Compound & Symmetry & Case & Method & Result \\
\hline
NiSi$_2$ (nickel disilicide) & Fm$\bar{3}$m, cubic & randomly placed Ge atoms on Si sites, 12.1 per 100 lattice sites, or 18% of the Si sites & PBEsol & typical nearest-neighbour Ge–Ge separation 2.78 Å; typical d$_{NN}$(Ge→Ni) 2.38 Å; typical d$_{NN}$(Ge→Si) 2.71 Å; typical nearest-neighbour Ni–Ni separation 3.76 Å; typical d$_{NN}$(Ni→Si) 2.31 Å; typical nearest-neighbour Si–Si separation 2.68 Å \\
MoSi2 & I4/mmm & randomly placed Ge atoms on Si sites, 5.8 per 100 lattice sites, or 9% of the Si sites & PBEsol & typical nearest-neighbour Ge–Ge separation 3.02 Å; typical d$_{NN}$(Ge→Mo) 2.61 Å; typical d$_{NN}$(Ge→Si) 2.62 Å; typical nearest-neighbour Mo–Mo separation 3.19 Å; typical d$_{NN}$(Mo→Si) 2.58 Å; typical nearest-neighbour Si–Si separation 2.58 Å \\